DFT results

Q: What does r²SCAN give for Ga2Sr2O5 in Pbca?
A: The vib. free energy (50 K) is 59 meV atom⁻¹, the vib. free energy (100 K) is 57 meV atom⁻¹, the vib. free energy (200 K) is 46 meV atom⁻¹, the vib. free energy (298 K) is 26 meV atom⁻¹, the vib. free energy (600 K) is -71 meV atom⁻¹ and the vib. free energy (1000 K) is -255 meV atom⁻¹.

Task: estimate the r2SCAN + SOC result for YbPo in Fm-3m (remark: The undoped crystal's own electrons and holes change the coefficient by 10 μV/K or more up to 10²¹ per cm³ at 300 K, up to 10²¹ at 600 K and up to 10²¹ at 900 K, and the second set's often at heavier doping and lower temperature too. Those values, of which some even have their sign reversed, hang on the overlap, and on giving electrons and holes the same relaxation time. r2SCAN can close a real gap. HSE06 gives these bands a gap of 0.45 eV; The holes are so heavy that they may hop rather than move in bands, which the calculation assumes).
Answer: intrinsic S at T = 300 K (DOS scattering model) -115 μV K⁻¹, intrinsic S at T = 600 K (DOS scattering model) -76 μV K⁻¹ and intrinsic S at T = 900 K (DOS scattering model) -64 μV K⁻¹

Task: estimate the r2SCAN + SOC result for Sr3Sc2Bi4 in C2/m (remark: The undoped crystal's own electrons and holes change the coefficient by 10 μV/K or more up to 10¹⁸ per cm³ at 300 K, up to 10²⁰ at 600 K and up to 10²⁰ at 900 K, and the second set's often at heavier doping and lower temperature too. Those values hang on the gap, and on giving electrons and holes the same relaxation time. r2SCAN usually makes a gap too narrow. HSE06 gives these bands a gap of 0.49 eV).
Answer: intrinsic S at T = 300 K (DOS scattering model) 403 μV K⁻¹, intrinsic S at T = 600 K (DOS scattering model) 225 μV K⁻¹ and intrinsic S at T = 900 K (DOS scattering model) 158 μV K⁻¹

Task: estimate the r2SCAN+rVV10 result for InPSeS3 in P1 (at 600 K).
Answer: a-axis phonon thermal conductivity κph 1.3 W/m·K, κ_lat (b axis) 1.3 W/m·K and κL,c 1.4 W/m·K

Q: What does HSE06 give for Bi2AgS3Cl in P2_1/m?
A: The electronic dielectric constant is 9.63, the optical index n is 3.10, the double refraction is 0.521, the below-gap reflectance is 0.263 and the electronic polarisability is 29.3 Å³ per formula unit.

Task: estimate the r²SCAN result for HgTb in Pm-3m.
Answer: electron–phonon mass-enhancement parameter λ 0.67, share of the total EPC constant due to the three lowest-frequency phonon branches 68 %, superconducting Tc without 4f moments 1.5 K, superconducting transition temperature from an anisotropic calculation without 4f moments 1.5 K, McMillan Tc neglecting 4f magnetic moments 1.7 K and superconducting transition temperature from the Allen–Dynes equation without 4f moments 1.7 K

Task: estimate the r²SCAN result for BiAgSr3O6 in R-3c.
Answer: average second-order on-site IFC of Ag atoms 63 N/m, average second-order on-site IFC of Sr atoms 106 N/m, average second-order on-site IFC of Bi atoms 484 N/m and average second-order on-site IFC of O atoms 130 N/m

Q: What does r2SCAN+rVV10 give for Au2BaSiS4 in I222 (at 300 K)?
A: The median MFP of heat-carrying phonons is 14 nm, the thermal-conductivity-weighted median phonon group velocity is 1.3 km/s and the median τ of heat-carrying phonons is 12 ps.